First-principles data

Crystal, Space group, System, Functional, Result
CdHgZn2S4 (cadmium mercury zinc sulfide), "Cm, no. 8", "+1.5% uniaxial deformation along [010], cell otherwise fixed", sX-LDA, computed band gap 1.72 eV
Ga2MgTe3Se, "P1, no. 1", -, PBEsol, static permittivity 11.6